DFT results

vdW-DF3-opt2 predicts that the (110) surface of Zr2TaRh (P4/mmm) (9.3 Å film) has a D(E) averaged from about 0.2 eV below to about 0.2 eV above E_F of 1.007 states/eV per atom.
PBEsol predicts that B2 CaHg has a D(E) averaged from about 0.2 eV below to about 0.2 eV above E_F of 0.588 states/eV per atom and a mean Fermi velocity ⟨v_F⟩ of 7.588 10⁵ m/s.
HSE06 predicts that the (101) surface plane of hafnium tantalum carbide HfTaC2 (No. 129) (9.0 Å slab) has a D(E) averaged from about 0.2 eV below to about 0.2 eV above E_F of 0.149 states/eV per atom.
PBEsol+SOC gives the cobalt nitride Co8N (No. 225) a D(E) averaged from about 0.2 eV below to about 0.2 eV above E_F of 1.131 states/eV per atom, a largest atomic spin magnetic moment of 1.870 μ_B and a largest orbital moment magnitude on any atom of 0.094 μ_B.